Simulation summary

formula & space group & functional & volume [Å³ per atom] \\
\hline
MoW2ZrN4 & P3m1 & r2SCAN meta-GGA & 10.6 \\